DFT results

Within TASK, Ba4TeSeH4 (Cmmm) (remark: doubtful) is found to have a m_h* (harmonic average over directions) of 1.692 m_e. ordered YSc2Al1.5In0.5N5 (C2/m) was studied in SevenNet-0 (machine-learned potential), where its cell volume per atom equals 11.5 A^3/atom. Sc3Se2S (Immm) was studied in MACE-MPA-0 (machine-learned potential), where its cell volume per atom equals 19.6 A^3/atom. A neutral Sc-on-Ru antisite in Sc3Ru2Ni (P4/mmm) (24-atom cell) was studied in r²SCAN (remark: doubtful), where its DOS within ~0.4 eV of E_F equals 0.466 states/eV per atom. Within HISS, V_Cl^{0} in a sheet of CoAlCl6 (32-atom supercell) (remark: doubtful: the cells may be in different spin or electronic states, so their differences needn't come from the stated change) is found to have an ionisation energy of 8.10 eV. Within SCAN, O substituting for N (next to 3 In and 1 Sc) in Sc2In3AlN6 (P31m) (16.7% O) is found to have an optical reflectance for 589 nm light of 13.06 %, a real part of the complex refractive index at 589 nm of 2.080, an extinction coefficient κ (λ = 589 nm) of 0.289, a real part of the complex refractive index at 193 nm of 2.119 and an extinction coefficient κ (λ = 193 nm) of 1.672. Within HSE, O_i^{0} in La2ScFeO6 (P-1) (30-atom supercell) (remark: not the ground state; doubtful) is found to have a computed largest energy gap near the Fermi level of 3.344 eV. Within r2SCAN+D3(BJ), NbVO5 (Pmn21) is found to have a m_h* (harmonic average over directions) of 2.144 m_e. Au_Ru^{0} in Sc3Ru2Au (P4/mmm) (24-atom supercell) was studied in MS-PBEl, where its DOS within ~0.4 eV of E_F equals 0.439 states/eV per atom. A (110)-oriented surface of Heusler YCu2In (Fm-3m) (4.6 Å slab) was studied in r²SCAN, where its surface formation energy equals 1.25 J/m^2. V_S^{0} (site 3 of 10) in NbW4S10 (Cm) (30-atom supercell, elemental reference states) was studied in LDA (remark: doubtful: it includes the strain energy of another functional's geometry), where its E_form equals 3.59 eV. The (110) surface of Sc2RuIr (Fm-3m) (9.0 Å film) was studied in GGA-PBEsol, where its vacuum work function equals 4.21 eV. Within r2SCAN+SOC, a (110)-oriented surface of Ba3Sc2Bi4 (C2/m) (13.8 Å slab) (remark: doubtful: it includes the strain energy of another functional's geometry) is found to have a surface formation energy of 0.53 J/m^2. The (010) surface of Mg2Rh3Si (Cmmm) (12.7 Å film) was studied in HLE17, where its DOS within ~0.2 eV of E_F equals 0.296 states/eV per atom. Within PET-MAD-S 1.6 (machine-learned potential), CsCaHF2 (P4/mmm) is found to have a G_Hill of 28.69 GPa, a VRH-averaged elastic modulus E of 69.89 GPa, a stiffness matrix element C11 of 108.1 GPa, a stiffness matrix element C12 of 22.83 GPa, a stiffness matrix element C13 of 13.97 GPa and a stiffness matrix element C33 of 66.54 GPa. A (10-10)-oriented surface of Ti2NbRu6Al3 (P-3m1) (3.7 Å slab) was studied in GGA-PBEsol, where its surface formation energy equals 2.91 J/m^2.